gas-phase reaction RuO4 → RuO2 + O2; ωB97M-V//PBE0-D3(BJ) (remark: not checked against measurements; unsure, as CCSD(T) disagrees); heat of reaction, ΔH, at 298 K: 194.5 kJ mol⁻¹
gas-phase reaction Al(C2H5)2Cp → Al(C2H5)Cp + C2H5; ωB97M-V//PBE0-D3(BJ) (remark: not checked against measurements); heat of reaction, ΔH, at 298 K: 309.1 kJ mol⁻¹
gas-phase reaction Al(N(CH3)2)2(CH3O) → AlH(N(CH3)2)2 + HCHO; ωB97M(2)//PBE0-D3(BJ) (remark: not checked against measurements); heat of reaction, ΔH, at 298 K: 203.4 kJ mol⁻¹
gas-phase reaction TiCpH(NMe2)2 → TiCp(NMe2) + HNMe2; ωB97M-V//PBE0-D3(BJ) (remark: not checked against measurements; unsure, as CCSD(T) disagrees); ΔrH(298 K): 173.9 kJ mol⁻¹; ΔrG (298 K, 1 bar): 114 kJ mol⁻¹; ΔrG (500 K, 1 bar): 74 kJ mol⁻¹; ΔrG (700 K, 1 bar): 35 kJ mol⁻¹